Computed values

formula  space group  case  theory  remark  MLIP activation barrier E_a for dissociation of adsorbed H2 at MLIP-optimized geometries [eV]  E_TS for H2 dissociation (relaxed and evaluated with an ML potential) [eV]  dissociative adsorption energy of H2 with fragments on neighboring sites, relaxed and evaluated with a machine-learned potential [eV]
Nb24As17S10  Cm  (001) surface  PET-MAD, on structures that it relaxed and DFT didn't  on the first side of (001), next to Nb  0.01  -0.69  -1.22